Calculated properties

tetragonal CaO6PbZr2 [P4/mmm, No. 123] by MACE-MPA-0 (machine-learned potential) -> cell volume per atom 14.6 Å3/atom
monoclinic InN5Sc4 [C2/m, No. 12], uniaxial strain ε = -1.5% along [010] by r2SCANh -> theoretical minimum direct band gap 2.362 eV
Cs4WTeO6 [P3] by PET-OMAD-S (machine-learned potential) -> cell volume per atom 26.9 Å3/atom
rhombohedral Al3AsIn2P4 [R3m, No. 160] by PBEsol -> cell volume per atom 22.8 Å3/atom